Simulation summary

Crystal & Symmetry & Case & Theory & Remark & Result \\
\hline
amorphous HfO$_{2}$ with 6.7×10¹⁴ OH/cm² & - & reaction C4H10O3P* + H2O → BuPO3H2 + OH* at a full inhibitor layer of butylphosphonic acid (bound by BuPO3H2 + OH* → PC4H10O3* + H2O; 3.3 per nm²), surface cell area 1.19 nm², p = 10 Pa & transition-state theory on optB88-vdW//r2SCAN+rVV10 & r2SCAN+rVV10 missed its lab check on layers' densities and losses; one patch of a glass that a learned potential made; the saddle may be that of another motion & decadic logarithm of the reverse reaction rate constant, k in s⁻¹, at 250 °C 11.8; log10 of the reactive uptake coefficient at 250 °C -16.9 \\
monoclinic ZrO2 & P21/c & Te on O's site, on the O site with 4 Zr neighbours at a mean 2.21 Å, net spin 1 μB at charge +3 and 0 μB at charge +2, in a metastable form at charge +2 & hybrid DFT (HSE06) & it has rearranged away from the named sites; one charge is never the lowest (negative U); such values missed their lab check & Franck–Condon shift d$_{FC}$ in charge state +3, from the geometry of charge state +2 1.14 eV; electron–phonon coupling strength (Huang–Rhys factor) in charge state +3, from the geometry of charge state +2 35; ħω_eff, charge state q = +3, along the +3/+2 configuration coordinate 28 meV; Franck–Condon shift d$_{FC}$ in charge state +2, from the geometry of charge state +3 1.30 eV; electron–phonon coupling strength (Huang–Rhys factor) in charge state +2, from the geometry of charge state +3 40; ħω_eff, charge state q = +2, along the +3/+2 configuration coordinate 28 meV \\
interstitial H in the SiO$_{2}$/Si(110) interface region & - & 0.2 Å into the Si from interface 1, bonded to 1 Si at charge +1, bonded to 1 Si at charge -1 & HISS & one site in one model; shallow levels aren't counted; its depth differs with its charge & equilibrium trap charge state with E$_{F}$ at E$_{v}$ of Si 1 e; q at E$_{F}$ = E$_{CBM}$ of Si -1 e \\
reaction Al(CH3CH(CH3)O)(N(CH3)2)2* → Al(N(CH3)2)2* + CH3CH(CH3)O* on Al-terminated Al3Ti(110) & - & - & rev-vdW-DF2 & this method puts whole depositions too far uphill & ΔE$_{rxn}$ (species adsorbed separately) 0.01 eV \\
V_O defect in amorphous In-Zn oxide, In/Zn = 5/1 & - & 174-atom cell, configuration 6 & HSE06 (relaxed in HSE06) & a learned potential made the glass; not checked against measurements & percolation barrier for migration, referenced to the deepest site, charge +2 1.26 eV \\
clean TiN(100) surface & - & reaction MoF6 → MoF5* + F* at a full inhibitor layer of 3-hexyne (bound by hexyne → C6H9* + ½ H2; 2.8 per nm²), less one molecule per cell,, surface cell area 1.78 nm², p = 10 Pa & transition-state theory on rev-vdW-DF2//r2SCAN+rVV10 & not checked against measurements; an unconfirmed saddle; its electronic state is in doubt; with estimated vibrations & log10 of the net rate per site in s⁻¹ at 250 °C, for this reaction in the absence of competing ones 4.2; log10 of the net rate per site in s⁻¹ at 400 °C, for this reaction in the absence of competing ones 4.1; log10 of the net rate per site in s⁻¹ at 550 °C, for this reaction in the absence of competing ones 4.1 \\
hydrogenated amorphous silicon nitride (SiN:H) with 20% H (modelled as Si44N62H26) & - & one NO molecule, at one cell's bottleneck, centred 0.99 Å from the nearest atom of the undisturbed glass, closest contact N to Si 1.99 Å & r2SCAN+rVV10 & not checked against measurements; the glass is a bond-switching model; the search can miss sites where the gas takes an electron or reacts; for the intact gas, which may also react with the glass; the gas reacts beyond the saddle; the gas is partly an ion, which semilocal DFT favours; some of the gas's spin passes to the glass & permeation energy barrier ΔE$_{perm}$ (top of the easiest pathway through the glass, with the free gas as zero) 3.84 eV; energy barrier for diffusion along the easiest path through the glass (highest point minus lowest-energy site) 3.91 eV; change in the permeation barrier due to zero-point motion 0.07 eV \\
otherwise hydrogen-covered, 2×1-reconstructed (001) surface of silicon & - & reaction SnH3* + H* → SnH2* + H2(g) (elimination from an adsorbed fragment; the group's H leaves with the other site's H) at the two atoms of one dimer (Ge-SnH3 and Ge-H), cell area 2.36 nm² & HSE06-D3(BJ)//r2SCAN+rVV10 & not checked against measurements; the path's product lies well above the lowest & reverse barrier height measured from the adsorbed product state 0.05 eV; overall energy barrier including desorption (largest rise from any state to a subsequent one) 1.78 eV \\
a-Si$_{3}$N$_{4}$ surface at coverages of 4.3 nm⁻² for NH$_{2}$ and 4.3 nm⁻² for NH & - & etch step (*N)3Si(NH2) + HF(g) → (*N)3SiF + NH3(g) (HF replacing NH2, with a neighbouring group of the surface as the proton's relay), initial coordination shell of the reacting Si: 4 N at 1.73, 1.73, 1.79 and 1.79 Å, scissile bond 1.73 Å, supercell area 1.16 nm² & r2SCAN+rVV10 & its edge-sharing tetrahedra may be unusually reactive; one patch of a glass that a learned potential made; one site of one small amorphous model; the surface is metastable, as it has a lower form & E$_{HOMO}$ of the reacted slab (E$_{vac}$ = 0, any gas product removed) -5.06 eV; lowest unoccupied eigenvalue of the reacted slab, referenced to the vacuum level, with no gas-phase products present -1.10 eV; change in supercell dipole along the outward surface normal, from the pre-reaction surface to the post-reaction surface free of gaseous products -0.35 e Å \\
the gas-phase dissociative ionization e⁻ + NbOF3 → NbOF2⁺ + F + 2 e⁻ & - & - & ωB97M-V//ωB97X-D3(BJ) & not checked against measurements & minimum energy thermochemically required for the reaction at 0 K 15.01 eV \\
low-density amorphous InGaZnO$_{4}$ (4.75 g/cm³) & - & O atom (bonded to 1 In, 1 Ga and 2 Zn; 3.98 Å from the defect) at interstitial H (charge -1; as a hydroxyl; nearest metals Ga at 2.4 Å, Zn at 2.6 Å, In at 2.6 Å, Ga at 3.0 Å and Ga at 3.1 Å) & DFT (r2SCAN) & such values missed their lab check; a learned potential made the glass; metals trap two of the electrons, and in HSE06 such forms are almost never as stable as charge +1; includes a lasting rearrangement of the glass; the sign means little, as η is near 1 & ¹⁷O quadrupole coupling constant (C_Q) 1.75 MHz; η (EFG) 0.95 \\
gaseous CdC10H20N2S4 in the saturated vapor over solid Cd2(S2CNEt2)4 & - & molecular crystal, space group P21/c, 2 formula units per primitive cell & PBE0-D4//rev-vdW-DF2 & the same calculation in rev-vdW-DF2 missed its lab check on differences between like compounds; melting and decomposition are ignored; this method overstates metal-organics' vapor pressures, on average over tenfold & mole fraction at T(P$_{vap}$ = 1 Torr) 1 \\
gas-phase dissociative ionization e⁻ + Et2S2 → CH3CH2SSCH2⁺ (rearranged) + CH3 + 2 e⁻ & - & parent molecule: diethyl disulfide & B2GP-PLYP-D3(BJ)//ωB97X-D3(BJ) & not checked against measurements & minimum energy thermochemically required for the reaction at 0 K 10.16 eV \\
O vacancy with added N near the amorphous SiO$_{2}$/amorphous InGaZnO$_{4}$ interface (model 2) & - & within non-crystalline SiO$_{2}$, 0.5 Å from interface no. 2 & HISS & one site in one model; includes a wider rearrangement of the stack; not checked against measurements & energy change on passivation, atoms exchanged with N$_{2}$ molecules, Fermi level at midgap of amorphous InGaZnO$_{4}$ (negative if exothermic) 1.11 eV; ΔE of the reaction defect + NH$_{3}$ → passivated defect + 3/2 H$_{2}$ at E$_{F}$ = midgap of amorphous InGaZnO$_{4}$ (ΔE < 0 exothermic) 2.34 eV \\
a single Ru adatom on Pd(111) & - & - & transition-state theory on r2SCAN+rVV10 with PBEsol's prefactor & this method missed its lab check on barriers; the slab's magnetism may be an artefact; only a scale, as the barrier is under 3 kT & per-path rate constant for hopping in the lowest-barrier direction at 250 °C 2e+11 s⁻¹; per-path rate constant for hopping in the lowest-barrier direction at 400 °C 3.5e+11 s⁻¹ \\
Mn substituting for Cu at the coincidence interface of Al-terminated θ-CuAl2(001) with O-terminated α-quartz SiO2(0001) & - & one solute atom per 1.08 nm², matched at 3:5 surface cells, rotated by 15°, SiO2 strained by 3.5% and -0.4% & DFT-PBEsol & not checked against measurements; an idealized interface, with no sites tried inside the SiO2; the partner has distorted & energy change on moving the solute from a substitutional site in bulk CuAl$_{2}$ to the most stable segregation site -0.25 eV \\